First-principles data

r2SCAN+SOC run on trigonal Ti3TaIn2C2 (P3m1), (11-20) surface, 4.7 Å thin film finished: work function = 3.86 eV
HISS run on MnP-type VS, (010) surface, 9.5 Å thin film (remark: doubtful: this k-mesh is coarse for a metal) finished: work function = 4.24 eV
r²SCAN run on Zr2TaSi2 (P4/mbm), (100) surface, 13.7 Å film finished: work function = 3.69 eV
HSE12s run on tetragonal MgHf4N5 (I4/m), (100) surface, 10.6 Å thin film finished: work function = 2.44 eV
TASK run on ZrNiGe (P63mc), (11-20) surface, 4.1 Å film finished: work function = 4.00 eV
HSE run on orthorhombic ZrCoGe (Pnma), (001) surface, 7.1 Å thin film finished: work function = 3.45 eV
vdW-DF2 run on trigonal CoNiCuAl2 (P3m1), (11-20) surface, 5.9 Å thin film finished: work function = 4.49 eV
WC run on tetragonal VCu2 (I4/mmm), (101) surface, 9.8 Å thin film finished: work function = 4.56 eV
HSE run on tetragonal AgCu (P4/nmm), (100) surface, 4.3 Å thin film finished: work function = 4.13 eV
r2SCAN+D3(BJ) run on Ti4CN3 (P2/c), (010) surface, 12.0 Å film finished: work function = 2.91 eV
GGA-PBEsol run on hexagonal Ca3Ag3As2Sb (P-62m), (10-10) surface, 6.2 Å thin film (remark: doubtful) finished: work function = 2.86 eV
GAM run on hexagonal LaZnAsN (P6_3mc), (11-20) surface, 8.0 Å thin film finished: work function = 3.96 eV
r2SCAN+D3(BJ) run on Hf4NbS10 (C2/m), sheet, 2 layers finished: work function = 5.48 eV
SOGGA run on orthorhombic Y3CTe (Cmcm), (100) surface, 7.6 Å thin film finished: work function = 2.96 eV
GGA-PBEsol run on orthorhombic Nb3Mo2Ru (Cmmm), (010) surface, 6.7 Å thin film finished: work function = 4.62 eV
vdW-DF2 run on tetragonal LaZnNiGe2 (I-4m2), (100) surface, 6.2 Å thin film finished: work function = 4.22 eV
GGA-PBEsol run on tetragonal Ba2IrAuGe (P4/nmm), (110) surface, 8.7 Å thin film finished: work function = 2.69 eV
HISS run on tetragonal Fe3RhCo2 (P4/mmm), (110) surface, 4.0 Å thin film finished: work function = 4.32 eV
HSE run on Ti2WCu (P4/mmm), (110) surface, 4.5 Å film finished: work function = 4.16 eV
HSEsol run on monoclinic Pd5AuAl6 (P2/m), (001) surface, 6.5 Å thin film finished: work function = 4.82 eV
r²SCAN run on tetragonal TiTa4Mo5 (P4/mmm), (110) surface, 6.8 Å thin film finished: work function = 4.75 eV
MS-B86bl run on trigonal Ca3Mg4Y2 (P-3m1), (10-10) surface, 9.5 Å thin film finished: work function = 2.80 eV
HSEsol+SOC run on CaZn2AlSi, film, in (100) orientation,, thickness ≈ 12 Å, indexed as {100} in the underlying tetragonal cell, Ba substituted for the outermost Ca finished: work function = 3.34 eV
r²SCAN run on VW3CN3 (P3m1), (11-20) surface, 5.7 Å film finished: work function = 4.71 eV